First-principles data

B2S2Te (space group P-3m1), sheet, 3 layers; DFT (LDA); electron work function: 3.9 eV
Th2Ga (space group I4/mcm), Si substituting for Ga, 1 in 8; DFT (r2SCAN); ΔE_sub: -0.4 eV
WP, (100) thin film, thickness t ≈ 11 Å; DFT (LDA); cell parameter a: 3.212 Å; unit-cell parameter b: 6.191 Å; mean NN distance: 2.434 Å; out-of-plane distance between the outermost atoms: 10.25 Å
CsTlI2Br (space group P4/mmm); MACE-MPA-0 (machine-learned potential); average volume per atom: 47 Å3/atom